Simulation summary

Calculations on W2Tc5Ge2 (space group Cmcm, #63) with DFT (r2SCAN) yield a shear modulus μ of 103 GPa and a Young's modulus E of 277 GPa.

With r2SCAN+U, we obtain for LiFe2GaRh2O8 (space group P212121, #19) a shear modulus μ of 69 GPa and a Young's modulus E of 183 GPa.

Calculations on ordered Cd0.5Zn0.5S (space group I-42d, #122) with r2SCAN+rVV10 yield a shear modulus μ of 24 GPa and a Young's modulus E of 65 GPa.

Calculations on NiAs-type BeTe (space group P63/mmc) with r2SCAN+rVV10 yield a shear modulus μ of 17 GPa and a Young's modulus E of 48 GPa.

Calculations on ordered GeSe0.5S0.5 (space group P21/m, #11) with r2SCAN+rVV10 yield a shear modulus μ of 22 GPa and a Young's modulus E of 52 GPa.

Calculations on Cu2CdO4 (space group P2/c, #13) with r2SCAN+rVV10 yield a shear modulus μ of 27 GPa and a Young's modulus E of 73 GPa.

With r2SCAN+rVV10, we obtain for As2TeS2 (space group Pnn2, #34) a shear modulus μ of 12 GPa and a Young's modulus E of 30 GPa.

With DFT (r2SCAN), we obtain for Zr5Al2SiN (space group Cc, #9) a shear modulus μ of 88 GPa and a Young's modulus E of 216 GPa.